Computed values

According to r²SCAN, monoclinic (P21/c) HfO2 with La on 12.5% of the cation sites, Ti on 6.25% of the cation sites and compensating vacancies on 3.12% of the O sites (stress-free, one quasi-random Hf26La4Ti2O62 cell) (remark: not checked against measurements) has a shortest edge of the pseudocubic cell of 5.163 Å, a middle edge of the pseudocubic cell of 5.205 Å and a longest edge of the pseudocubic cell of 5.349 Å.

According to r²SCAN, Si-doped antipolar orthorhombic Pbca Hf0.5Zr0.5O2 with 6.25% of the cation sites occupied by Si (clamped to the polar phase's (111) plane at 0% biaxial strain, in its own lowest orientation, one quasi-random Hf15Zr15Si2O64 cell) (remark: not checked against measurements) has a shortest edge of the pseudocubic cell of 5.032 Å, a middle edge of the pseudocubic cell of 5.075 Å and a longest edge of the pseudocubic cell of 5.232 Å.

At the r²SCAN level, La-substituted m-phase Hf0.5Zr0.5O2 (P21/c) with a La cation fraction of 6.25% and a compensating O-vacancy fraction of 1.56% (clamped to the polar phase's (001) plane at -2% biaxial strain, in its own lowest orientation, one quasi-random Hf15Zr15La2O63 cell) (remark: not checked against measurements) shows a shortest edge of the pseudocubic cell of 4.976 Å, a middle edge of the pseudocubic cell of 5.192 Å and a longest edge of the pseudocubic cell of 5.392 Å.

At the r2SCAN+rVV10 level, the tetragonal (P42/nmc) phase of Hf0.5Zr0.5O2 doped with B on 12.5% of cation sites, with 3.12% of the O sites vacant for charge compensation (stress-free, one quasi-random Hf14Zr14B4O62 cell) (remark: not checked against measurements; the tetragonal cell is distorted, and is tetragonal only on average) shows a shortest edge of the pseudocubic cell of 4.961 Å, a middle edge of the pseudocubic cell of 4.998 Å and a longest edge of the pseudocubic cell of 5.253 Å.

According to r²SCAN, monoclinic (P21/c) ZrO2 with La on 3.12% of the cation sites, Y on 3.12% of the cation sites and compensating vacancies on 1.56% of the O sites (stress-free, one quasi-random Zr30LaYO63 cell) (remark: not checked against measurements) has a shortest edge of the pseudocubic cell of 5.175 Å, a middle edge of the pseudocubic cell of 5.249 Å and a longest edge of the pseudocubic cell of 5.348 Å.

At the LDA level, Y,Nb co-doped antipolar orthorhombic Pbca ZrO2 with 3.12% Y and 3.12% Nb on the cation sites (stress-free, one quasi-random Zr30YNbO64 cell) (remark: not checked against measurements) shows a shortest edge of the pseudocubic cell of 4.990 Å, a middle edge of the pseudocubic cell of 5.034 Å and a longest edge of the pseudocubic cell of 5.212 Å.

According to LDA, In-substituted m-phase ZrO2 (P21/c) with an In cation fraction of 6.25% and a compensating O-vacancy fraction of 1.56% (clamped to the polar phase's (001) plane at -2% biaxial strain, in its own lowest orientation, one quasi-random Zr30In2O63 cell) (remark: not checked against measurements) has a shortest edge of the pseudocubic cell of 4.924 Å, a middle edge of the pseudocubic cell of 5.108 Å and a longest edge of the pseudocubic cell of 5.336 Å.

At the r²SCAN level, polar orthorhombic (Pca21) ZrO2 (clamped to the polar phase's (001) plane at +3% biaxial strain, in its own lowest orientation) (remark: not checked against measurements) shows a shortest edge of the pseudocubic cell of 4.987 Å, a middle edge of the pseudocubic cell of 5.224 Å and a longest edge of the pseudocubic cell of 5.445 Å.

According to r2SCAN+rVV10, monoclinic (P21/c) ZrO2 with La on 6.25% of the cation sites, Ga on 6.25% of the cation sites and compensating vacancies on 3.12% of the O sites (stress-free, one quasi-random Zr28La2Ga2O62 cell) (remark: not checked against measurements) has a shortest edge of the pseudocubic cell of 5.142 Å, a middle edge of the pseudocubic cell of 5.218 Å and a longest edge of the pseudocubic cell of 5.313 Å.

According to r²SCAN, Hf0.5Zr0.5O2:Ca (Pca2₁, 3.12% cation-site substitution, 1.56% of O sites vacant for charge balance) (clamped to the polar phase's (001) plane at 0% biaxial strain, in its own lowest orientation, one quasi-random Zr16Hf15CaO63 cell) (remark: not checked against measurements) has a shortest edge of the pseudocubic cell of 5.056 Å, a middle edge of the pseudocubic cell of 5.098 Å and a longest edge of the pseudocubic cell of 5.269 Å.

At the r²SCAN level, tetragonal (P42/nmc) HfO2 with Ce on 6.25% of the cation sites (clamped to the polar phase's (111) plane at 0% biaxial strain, in its own lowest orientation, one quasi-random Hf30Ce2O64 cell) (remark: not checked against measurements) shows a shortest edge of the pseudocubic cell of 5.080 Å, a middle edge of the pseudocubic cell of 5.085 Å and a longest edge of the pseudocubic cell of 5.226 Å.

At the r²SCAN level, the tetragonal (P42/nmc) phase of ZrO2 doped with Ca on 3.12% of cation sites, with 1.56% of the O sites vacant for charge compensation (clamped to the polar phase's (111) plane at 0% biaxial strain, in its own lowest orientation, one quasi-random Zr31CaO63 cell) (remark: not checked against measurements) shows a shortest edge of the pseudocubic cell of 5.106 Å, a middle edge of the pseudocubic cell of 5.107 Å and a longest edge of the pseudocubic cell of 5.223 Å.

According to r2SCAN+rVV10, tetragonal-phase Hf0.5Zr0.5O2 with space group P42/nmc (clamped to the polar phase's (011) plane at -1% biaxial strain, in its own lowest orientation, one quasi-random Hf16Zr16O64 cell) (remark: not checked against measurements) has a shortest edge of the pseudocubic cell of 5.052 Å, a middle edge of the pseudocubic cell of 5.052 Å and a longest edge of the pseudocubic cell of 5.198 Å.

According to r2SCAN+rVV10, the tetragonal (P42/nmc) phase of ZrO2 doped with Be on 3.12% of cation sites, with 1.56% of the O sites vacant for charge compensation (clamped to the polar phase's (111) plane at -2% biaxial strain, in its own lowest orientation, one quasi-random Zr31BeO63 cell) (remark: not checked against measurements) has a shortest edge of the pseudocubic cell of 5.066 Å, a middle edge of the pseudocubic cell of 5.067 Å and a longest edge of the pseudocubic cell of 5.203 Å.

According to LDA, (La,Ge):ZrO2, tetragonal P42/nmc, 12.5% La plus 6.25% Ge cation-site substitution with compensating vacancies on 3.12% of O sites (stress-free, one quasi-random Zr26La4Ge2O62 cell) (remark: not checked against measurements; the tetragonal cell is distorted, and is tetragonal only on average) has a shortest edge of the pseudocubic cell of 5.088 Å, a middle edge of the pseudocubic cell of 5.129 Å and a longest edge of the pseudocubic cell of 5.139 Å.

At the LDA level, tetragonal (P42/nmc) ZrO2 with La on 12.5% of the cation sites and compensating vacancies on 3.12% of the O sites (clamped to the polar phase's (111) plane at +2% biaxial strain, in its own lowest orientation, one quasi-random Zr28La4O62 cell) (remark: not checked against measurements; the tetragonal cell is distorted, and is tetragonal only on average) shows a shortest edge of the pseudocubic cell of 5.146 Å, a middle edge of the pseudocubic cell of 5.160 Å and a longest edge of the pseudocubic cell of 5.187 Å.

According to r2SCAN+rVV10, Sr-substituted m-phase HfO2 (P21/c) with a Sr cation fraction of 3.12% and a compensating O-vacancy fraction of 1.56% (stress-free, one quasi-random Hf31SrO63 cell) (remark: not checked against measurements) has a shortest edge of the pseudocubic cell of 5.100 Å, a middle edge of the pseudocubic cell of 5.198 Å and a longest edge of the pseudocubic cell of 5.272 Å.

According to r2SCAN+rVV10, tetragonal P42/nmc HfO2 with Lu and Ta substituting 12.5% and 12.5% of the cations, respectively (stress-free, one quasi-random Hf24Lu4Ta4O64 cell) (remark: not checked against measurements) has a shortest edge of the pseudocubic cell of 5.067 Å, a middle edge of the pseudocubic cell of 5.080 Å and a longest edge of the pseudocubic cell of 5.163 Å.

According to r²SCAN, HfO2 in the orthorhombic Pbcn structure with 6.25% La and 3.12% W substitution on the cation sublattice (stress-free, one quasi-random Hf29La2WO64 cell) (remark: not checked against measurements) has a shortest edge of the pseudocubic cell of 4.958 Å, a middle edge of the pseudocubic cell of 5.240 Å and a longest edge of the pseudocubic cell of 5.750 Å.

At the LDA level, germanium-doped tetragonal-phase ZrO2 (P42/nmc), doping level 6.25% of cation sites (clamped to the polar phase's (111) plane at +3% biaxial strain, in its own lowest orientation, one quasi-random Zr30Ge2O64 cell) (remark: not checked against measurements; the tetragonal cell is distorted, and is tetragonal only on average) shows a shortest edge of the pseudocubic cell of 5.058 Å, a middle edge of the pseudocubic cell of 5.094 Å and a longest edge of the pseudocubic cell of 5.198 Å.

At the r2SCAN+rVV10 level, Be:HfO2 in the antipolar Pbca phase, 9.38 cation% Be, with compensating V_O on 4.69% of O sites (stress-free, one quasi-random Hf29Be3O61 cell) (remark: not checked against measurements) shows a shortest edge of the pseudocubic cell of 4.995 Å, a middle edge of the pseudocubic cell of 5.061 Å and a longest edge of the pseudocubic cell of 5.190 Å.

According to r²SCAN, antipolar o-HfO2 (Pbca) (clamped to the polar phase's (111) plane at -1% biaxial strain, in its own lowest orientation) (remark: not checked against measurements) has a shortest edge of the pseudocubic cell of 4.994 Å, a middle edge of the pseudocubic cell of 5.044 Å and a longest edge of the pseudocubic cell of 5.215 Å.

At the PBEsol level, Mg:ZrO2 in the antipolar Pbca phase, 3.12 cation% Mg, with compensating V_O on 1.56% of O sites (clamped to the polar phase's (001) plane at +1% biaxial strain, in its own lowest orientation, one quasi-random Zr31MgO63 cell) (remark: not checked against measurements) shows a shortest edge of the pseudocubic cell of 4.987 Å, a middle edge of the pseudocubic cell of 5.099 Å and a longest edge of the pseudocubic cell of 5.300 Å.

According to r²SCAN, Ti-alloyed polar Pca2₁ HfO2 with Ti on 6.25% of cation sites (clamped to the polar phase's (111) plane at +1% biaxial strain, in its own lowest orientation, one quasi-random Hf30Ti2O64 cell) (remark: not checked against measurements) has a shortest edge of the pseudocubic cell of 5.027 Å, a middle edge of the pseudocubic cell of 5.058 Å and a longest edge of the pseudocubic cell of 5.277 Å.

According to PBEsol, monoclinic (P21/c) ZrO2 with Sc on 6.25% of the cation sites and V on 6.25% of the cation sites (stress-free, one quasi-random Zr28Sc2V2O64 cell) (remark: not checked against measurements) has a shortest edge of the pseudocubic cell of 5.098 Å, a middle edge of the pseudocubic cell of 5.174 Å and a longest edge of the pseudocubic cell of 5.312 Å.

According to r²SCAN, (Al,Sc):ZrO2, tetragonal P42/nmc, 3.12% Al plus 3.12% Sc cation-site substitution with compensating vacancies on 1.56% of O sites (stress-free, one quasi-random Zr30AlScO63 cell) (remark: not checked against measurements) has a shortest edge of the pseudocubic cell of 5.083 Å, a middle edge of the pseudocubic cell of 5.084 Å and a longest edge of the pseudocubic cell of 5.201 Å.

According to PBEsol, monoclinic (P21/c) HfO2 with Si on 12.5% of the cation sites, with the dopants clustered on neighbouring sites (stress-free, Hf28Si4O64 cell) (remark: not checked against measurements; the monoclinic phase is strongly distorted) has a shortest edge of the pseudocubic cell of 5.019 Å, a middle edge of the pseudocubic cell of 5.056 Å and a longest edge of the pseudocubic cell of 5.319 Å.

At the LDA level, Ga-substituted m-phase ZrO2 (P21/c) with a Ga cation fraction of 6.25% and a compensating O-vacancy fraction of 1.56% (clamped to the polar phase's (001) plane at 0% biaxial strain, in its own lowest orientation, one quasi-random Zr30Ga2O63 cell) (remark: not checked against measurements) shows a shortest edge of the pseudocubic cell of 5.007 Å, a middle edge of the pseudocubic cell of 5.197 Å and a longest edge of the pseudocubic cell of 5.236 Å.

At the r2SCAN+rVV10 level, antipolar orthorhombic (Pbca) ZrO2 with Ge on 6.25% of the cation sites and uncompensated vacancies on 3.12% of the O sites (stress-free, one quasi-random Zr30Ge2O62 cell) (remark: not checked against measurements) shows a shortest edge of the pseudocubic cell of 5.022 Å, a middle edge of the pseudocubic cell of 5.107 Å and a longest edge of the pseudocubic cell of 5.272 Å.

According to r2SCAN+rVV10, La-doped orthorhombic Pbcn HfO2 with 6.25% of cation sites doped and charge-compensating O vacancies on 1.56% of O sites (stress-free, one quasi-random Hf30La2O63 cell) (remark: not checked against measurements) has a shortest edge of the pseudocubic cell of 4.963 Å, a middle edge of the pseudocubic cell of 5.220 Å and a longest edge of the pseudocubic cell of 5.665 Å.

According to LDA, antipolar orthorhombic (Pbca) Hf0.5Zr0.5O2 with Ga on 12.5% of the cation sites and compensating vacancies on 3.12% of the O sites (stress-free, one quasi-random Hf14Zr14Ga4O62 cell) (remark: not checked against measurements) has a shortest edge of the pseudocubic cell of 4.954 Å, a middle edge of the pseudocubic cell of 5.001 Å and a longest edge of the pseudocubic cell of 5.150 Å.

At the r2SCAN+rVV10 level, Ce-alloyed polar Pca2₁ Hf0.5Zr0.5O2 with Ce on 6.25% of cation sites (clamped to the polar phase's (001) plane at +1% biaxial strain, in its own lowest orientation, one quasi-random Hf15Zr15Ce2O64 cell) (remark: not checked against measurements) shows a shortest edge of the pseudocubic cell of 5.039 Å, a middle edge of the pseudocubic cell of 5.117 Å and a longest edge of the pseudocubic cell of 5.323 Å.